bixbyite In2O3 (Ia-3), O-site N, charge 0, 1 unpaired e⁻, defect conc. 1E20/cm³, temp. 300 K, BTE-RTA / PBEsol (partly with r2SCAN force constants) + T-matrix and Boltzmann transport (remark: the same calculation in r2SCAN missed its lab check; leaves out scattering by the defect's spin or reorientation) / phonon frequency (below which 50% of the heat is carried): 1.5 THz / phonon mean free path (below which 50% of the heat is carried): 120 nm